compound; symmetry; case; functional; remark; calculated band gap [eV]
LuCrO4; I4_1/amd; -; HSE06; doubtful; 1.30
Sr2Sb2Te; I4/mmm; (100) surface, 8.6 Å film; HSE06; -; 0.90
KAuSe2; P4/mbm; -; HSE06; -; 1.77
HgGeSe; P3m1; (11-20) slab, 5.9 Å thin film; HSE06; -; 0.86
Sr5MgIn4; P4/mmm; (110) slab, 11.4 Å thin film; HSE06; -; 0.00
YAgTe2; P-3m1; -; HSE06; -; 1.24
PtSnSe; Pca2_1; (100) slab, 12.5 Å thin film; HSE06; -; 0.25
Ir3PtGa4; P4/mmm; (110) surface, 6.2 Å film; HISS; -; 0.00
MgLa2Ga2; -; (100) film, about 8 Å thick (on the ordered crystal's own axes), with Si for the outermost Ga; vdW-DF-cx; -; 0.00
Hf2PtSi3; Fmmm; -; r2SCAN; -; 0.00
PtGeTe; P2_13; (001) slab, 15.6 Å thin film; HSE06; -; 0.23
VPd2Zn; P4/mmm; (110) slab, 5.8 Å thin film; HSE06; -; 0.00
MoWP2O8F2; P-1; -; r2SCAN; -; 0.00
Cu5In; P-62m; (10-10) slab, 11.9 Å thin film; HISS; -; 0.00
YRuSn2; -; (001) film, about 11 Å thick (on the ordered crystal's own axes); r2SCAN; -; 0.00
Sn3SiO8; P3; -; DD-RSH-CAM; -; 6.95